HSE06 (partly with r²SCAN force constants) + T-matrix predicts that In on Be's site in wurtzite BeO (space group P63mc) (charge -1) (remark: not checked against measurements; the defect's scattering is probably a little low; a weak resonance can come from the cell's size; from a small supercell, whose images affect the defect strongly) has a phonon frequency at the scattering resonance of 3.2 THz.

B2GP-PLYP-D3(BJ)//ωB97X-D3(BJ) gives gaseous RuH2(CO)3 (name: tricarbonyldihydridoruthenium) (remark: not checked against measurements) a vertical ionization energy of 9.51 eV, an adiabatic IE with rearrangement upon ionization of 7.98 eV, an EA_vert of 1.43 eV, an EA (adiabatic) of 1.77 eV and an anion vertical electron detachment energy (VEDE) of 1.95 eV.

r²SCAN+rVV10 gives the etch step (*O)2SiF2 + HCOOH(g) → (*O)SiF2(OCHO) + *OH (HCOOH breaking the Si-O back bond) on silanol-terminated alpha-quartz SiO2 (0001) surface, 9.7 OH nm⁻², all geminal (A = 1.44 nm² per surface cell) (remark: not checked against measurements) an adsorption energy of the unreacted molecule (negative = exothermic) of -0.78 eV, a product energy with respect to the separated reactants of 0.57 eV and a reaction energy relative to the separated reactants, at the most favorable site found of 0.05 eV.

rev-vdW-DF2 predicts that O2* on O-precovered Ru(10-15), 8.9 O nm⁻² (lateral cell area: 1.35 nm²) (remark: the layer rearranges into a higher form than its reference, and a lower one may exist; the search may have missed a lower arrangement of the layer) has a shortest interfacial O–Ru bond, adsorbate O to surface Ru of 1.95 Å and an adsorbate O–O bond length of 1.36 Å.

DFT-LDA predicts that monoclinic (P21/c) HfO2 with Er on 6.25% of the cation sites and compensating vacancies on 1.56% of the O sites (clamped to the polar phase's (111) plane at 0% biaxial strain, in its own lowest orientation, one quasi-random Hf30Er2O63 cell) (remark: not checked against measurements; the monoclinic phase is strongly distorted) has an average clamped static dielectric constant of 22.9, a strain-clamped static permittivity along the film normal, long axis at ~55° and twofold axis at ~55° to the normal, normal within its acute angle of 21.2, an average ion-clamped dielectric constant ε∞ of 4.92, a smallest principal component of the clamped static dielectric tensor of 16.3, an intermediate principal value of the clamped static dielectric tensor of 21.7 and a largest principal static dielectric constant at fixed strain of 30.5.

HSE predicts that amorphous indium gallium zinc oxide (In:Ga:Zn = 1:1:4 in atomic ratio) with interstitial hydrogen (sample-averaged, EF = CBM, ½H2 reference) (remark: a learned potential made the glass; the activation energy is too high, to judge by measurements) has a combined formation (lowest) and long-range migration energy, E_f + Eb, in the +1 charge state of 0.30 eV.

r²SCAN+rVV10//rev-vdW-DF2 gives the elementary step BH3* → BH2* + H* on B-covered Rh(111) with 23.8 preadsorbed B atoms per nm² (lateral cell area: 1.01 nm²) (remark: not checked against measurements; the surface itself rearranges; the layer rearranges into a lower form than its reference; an adsorbed state may be short-lived; the layer has a lower arrangement that the search missed; the slab's lower magnetic state isn't used) an energy change of the surface reaction, each species adsorbed on its own of 0.11 eV.

B2GP-PLYP-D3(BJ)//ωB97X-D3(BJ) gives the gas-phase dissociation BCl(NMe2) → B(NMe2) + Cl (remark: not checked against measurements) a bond dissociation energy at 0 K of 3.78 eV.

r²SCAN predicts that Si-terminated NiSi(100) surface, MnP structure type, atomically flat and clean ((Ni) subsurface layer 0.87 Å below the top layer as cut, p(1×1) cell) (remark: not checked against measurements) has a fraction of electrons reflected into a different band of 0.23.

r²SCAN+rVV10 predicts that a freestanding (010)-oriented ZrO2 thin film 6 cation layers thick, cut from the ferroelectric orthorhombic Pca2_1 phase (polar axis ∥ c, double-sided H2O adsorption at 3 per 27 Å² per face) (remark: the same calculation in HSE06 missed its lab check; some molecules are loosely bound and turn easily; sensitive to the arrangement of H; the k-mesh can miss a band edge) has an E_vac − E_VBM(bulk) averaged over both surfaces of 6.36 eV.

ωB97M-V//ωB97X-D3(BJ) predicts that O-atom loss on electron ionization of gaseous AsOBr2 (products: AsBr2⁺ + O + 2 e⁻) (remark: not checked against measurements) has a 0 K thermochemical limit for the reaction of 11.67 eV.

ωB97M-V//ωB97X-D3(BJ) predicts that gaseous AuBr2⁺ (singlet, rearranged, cation of: gold dibromide) (remark: a ground state's spin is unsure; the ion may have a lower form) has an electronic energy difference (triplet minus singlet) of 0.29 eV.

ωB97M-V//ωB97X-D3(BJ) predicts that the gas-phase DI process e⁻ + SeO2(OH) → 2e⁻ + SeO2⁺ + OH (remark: not checked against measurements) has a 0 K thermochemical limit for the reaction of 12.61 eV.

LAK on r²SCAN geometries gives a Ga atom (bonded to 4 O; 3.49 Å from the defect) at interstitial H (charge -1; as H on metal; nearest metals Zn at 1.7 Å, Zn at 1.8 Å, Zn at 1.9 Å, Ga at 3.1 Å and Ga at 3.5 Å) in a-GaZnO (Ga:Zn = 2:1) (remark: such values missed their lab check; a learned potential made the glass; usually not the lowest form at this charge; includes a lasting rearrangement of the glass) a ⁷¹Ga quadrupolar coupling constant C_Q of 12.3 MHz.

DD-r²SCAN predicts that P on Si's site in β-Si3N4 (space group P63/m) (net spin 1 μB at charge 0 and 0 μB at charge -1, in a metastable form at charge 0) (remark: one charge is never the lowest (negative U); it has rearranged away from the named sites) has a configuration coordinate displacement ΔQ for the 0/-1 transition of 8.24 amu^½ Å and a largest atomic displacement between the 0 and -1 charge states of 1.37 Å.

binary-encounter-Bethe (BEB) theory on Hartree-Fock orbitals with an ωB97M-V threshold gives gaseous CuCp(py) (name: (cyclopentadienyl)(pyridine)copper) (remark: not checked against measurements; its ionization threshold is unsure; Hartree-Fock's electronic state may differ from DFT's) a total ionization cross section at an incident electron energy of 8 eV of 0.759 Å², a total ionization cross section at an incident electron energy of 10 eV of 1.81 Å², a total ionization cross section at an incident electron energy of 12 eV of 2.97 Å², a total ionization cross section at an incident electron energy of 15 eV of 5.25 Å², a total ionization cross section at an incident electron energy of 20 eV of 9.71 Å² and a total ionization cross section at an incident electron energy of 30 eV of 17.1 Å².

ωB97M-V//r²SCAN+rVV10 gives the reaction OH* + nPrCOOH → C4H7O2* + H2O (nPrCOOH = butanoic acid) on a-Al2O3 with an OH site density of 7.2 sites/nm² (slab cell with a surface area of 1.11 nm²) (remark: r2SCAN+rVV10 missed its lab check on barriers; one patch of a glass that a learned potential made; the slab has a lower form) a ΔE‡ (from the adsorbed state) of 0.51 eV and a transition-state energy referenced to the reactants at infinite separation of -0.97 eV.

GGA-PBEsol gives Ruddlesden-Popper Sr2TiO4 in which La occupies 1 of the Sr sites and Sc occupies 1 of the Ti sites in each 4-formula-unit cell (stress-free P1 structure, lowest-energy arrangement identified) (remark: not checked against measurements) a lowest zone-centre optical mode frequency (28-atom cell, LO–TO splitting neglected) of 65 1/cm and a highest optic-mode wavenumber at the Brillouin-zone centre (cell of 28 atoms, LO–TO splitting omitted) of 808 1/cm.

HSE06 (partly with r²SCAN force constants) + T-matrix and Boltzmann transport predicts that Fe(Ga) in GaN (1×10^20 uncharged defects per cm³, each with 5 unpaired electrons) (remark: the same calculation in r2SCAN missed its lab check; leaves out scattering by the defect's spin or reorientation) has a mode-averaged phonon-defect scattering rate at 1 THz with only the interatomic force constants (IFCs) perturbed of 0.0099 ns⁻¹, a mode-averaged phonon-defect scattering rate at 1.5 THz with only the interatomic force constants (IFCs) perturbed of 0.048 ns⁻¹, a mode-averaged phonon-defect scattering rate at 2 THz with only the interatomic force constants (IFCs) perturbed of 0.14 ns⁻¹, a mode-averaged phonon-defect scattering rate at 3 THz with only the interatomic force constants (IFCs) perturbed of 0.58 ns⁻¹, a mode-averaged phonon-defect scattering rate at 4 THz with only the interatomic force constants (IFCs) perturbed of 1.9 ns⁻¹ and a mode-averaged phonon-defect scattering rate at 6 THz with only the interatomic force constants (IFCs) perturbed of 3.4 ns⁻¹.

HSE06 on r²SCAN geometries predicts that a Zn atom (with a share of the trapped electrons; neighbours O at 1.97, 1.98 and 2.09 Å; nearest metal In at 2.58 Å; 1.84 Å from the defect) at an O vacancy (charge 0; the missing O was bonded to 2 In and 2 Zn; nearest metals In at 1.7 Å, Zn at 1.8 Å, In at 2.4 Å, Ga at 3.0 Å and Zn at 3.5 Å) in amorphous InGaZnO4 (a-InGaZnO4) (remark: such values missed their lab check; a learned potential made the glass; includes a lasting rearrangement of the glass) has a ⁶⁷Zn quadrupolar coupling constant C_Q of 13.8 MHz and an asymmetry parameter η of the electric field gradient tensor of 0.82.

r²SCAN-D4//ωB97X-D3(BJ) gives the ionizing collision of an electron with a free HC3N molecule producing CHCC + N⁺ + 2e (parent molecule: cyanoacetylene) a 0 K thermochemical limit for the reaction of 22.96 eV.

CCSD(T)//ωB97X-D3(BJ) gives the gas-phase dissociative ionization e⁻ + Sc(vinyl)Cl2 → Sc(vinyl)Cl⁺ + Cl + 2 e⁻ (remark: not checked against measurements) a 0 K thermochemical limit for the reaction of 11.71 eV.

r²SCAN+rVV10 with HSE06 band edges predicts that In(W) in 2H-WS2 (remark: this method missed its lab check) has a (0/-) acceptor level above the valence band of 0.45 eV, a (0/-) acceptor level below the conduction band of 1.13 eV, a (-/2-) double acceptor level above the valence band of 1.12 eV and a (-/2-) double acceptor level below the conduction band of 0.46 eV.

r²SCAN+rVV10 predicts that a freestanding anatase (I41/amd) TiO2 (001) slab with 6 cation layers (2×2 periodicity, peroxide formed by adding 2 O to each face per 57 Å² cell) (remark: not checked against measurements) has an average bond length d_avg of surface O coordinated to 2 metal atoms of 1.84 Å, a mean Bader charge qB of μ_2-O at the surface of -1.10 e, an average bond length d_avg of surface O coordinated to 3 metal atoms of 1.94 Å, a mean Bader charge qB of μ_3-O at the surface of -1.19 e, a mean bond length of peroxide O bound to 1 cation (at the surface) of 1.88 Å and a mean Bader charge of peroxide O bound to 1 cation (at the surface) of -0.46 e.

LC-ωPBE-D3(BJ)/SMD//B3LYP-D4 gives the reaction SiH2(OH)-SiH3 + H2O (Si-Si cleavage, aqueous, Si cluster model) (pure water, 3 explicit water molecules added, direct reaction, no adduct formed) (remark: this method missed its lab check) a ΔGRC relative to isolated reactants (T = 25 °C) of 13.5 kJ/mol, a ΔG‡ relative to separated reactants at 25 °C (TS1: Si–O forming, Si–Si breaking, H transfer) of 117.7 kJ/mol, a ΔG of the intermediate vs. separated reactants (bond broken, new group bound to the center, 25 °C) of 95.5 kJ/mol and a free energy of the product complex with respect to the isolated reactants at 25 °C of -82.2 kJ/mol.

r²SCAN predicts that cubic RuAl (space group Pm-3m) (uniaxial strain εzz, z ⊥ (100), εxx = εyy = εxy = 0) (remark: run without spin, though a magnetic state lies lower at the highest stress) has a true stress at 1.2% tensile strain of 3.97 GPa, a true stress at 3% tensile strain of 9.34 GPa, a true stress at 6% tensile strain of 16.9 GPa, a true stress at 9% tensile strain of 23.1 GPa, a true stress at 12% tensile strain of 28.2 GPa and a true stress at 15% tensile strain of 32.3 GPa.

RPBE//r²SCAN+rVV10 predicts that the removal of one surface atom as AlCl3(g) on initially bare AlN(10-10), after adsorbing 9.7 HCl per nm² (0.93 nm² cell) (remark: not checked against measurements; a rebuilt layer, which a real surface needn't reach; an upper bound) has an E_removal (easiest site found, any ligands from the surface) of 0.05 eV.

HSE gives an interstitial O2 molecule in amorphous In-Ga-Zn oxide (In:Ga:Zn = 4:1:1) (cavity-adjacent position occupied in the 0 charge state by spin-triplet O2, both O atoms uncoordinated by metal) (remark: a learned potential made the glass; not checked against measurements, and a related check on crystals missed; one site in one model) an effective correlation energy U of 0.73 eV.

harmonic transition-state theory on r²SCAN+rVV10//rev-vdW-DF2 gives the dissociation of adsorbed Mo(NH3)F into adsorbed Mo(NH2)F and H on Mo/N-terminated β-Mo2N(001) (remark: the same calculation in rev-vdW-DF2 missed its lab check on barriers) a base-10 logarithm of the forward reaction rate constant in s⁻¹ at 200 °C of 5.6, a base-10 logarithm of the forward reaction rate constant in s⁻¹ at 300 °C of 6.6, a base-10 logarithm of the forward reaction rate constant in s⁻¹ at 400 °C of 7.4 and a log10 of the reverse rate coefficient in s⁻¹ per surface site at 300 °C, for unit coverages of the reacting species of -3.1.

r²SCAN on r²SCAN+rVV10 geometries predicts that a surface Mo atom (bonded to 2 O and 10 Mo, and to O of the adsorbate; 1.1 Å below the adsorbate-free surface's top heavy atom) beside intact adsorbed MeOH on (110) surface of molybdenum with a 2×1 superstructure of oxygen in threefold hollows at half-monolayer coverage (areal coverage of 0.89 per square nanometer) has a Q_Bader of Mo (ground state) of 0.70 e and a Bader charge of Mo with the core hole (hole charge included) of 0.24 e.

RPBE gives the β-Sn (503)[010] symmetric tilt grain boundary (remark: not checked against measurements; the work of separation may be too high; the cut leaves faces that lie above the crystal's plain ones; may depend on the cell's size; the boundary is a wide layer) a work of separation per unit area of 0.44 J m⁻².

DFT-LDA gives CaHfO3 perovskite (space group 62 (Pnma), zero applied stress, pseudo-cubic basis with c ≥ b ≥ a) (remark: the same calculation in r2SCAN+rVV10 missed its lab check) a soft phonon frequency for polarization along a of 86 1/cm, a soft TO mode frequency for E ∥ b of 186 1/cm, a soft-mode wavenumber along c of 186 1/cm, a soft-mode fraction of the ionic dielectric tensor component ε_ion,aa of 0.29, a proportion of the ionic dielectric response along b arising from the soft phonon of 0.27 and a proportion of the ionic dielectric response along c arising from the soft phonon of 0.27.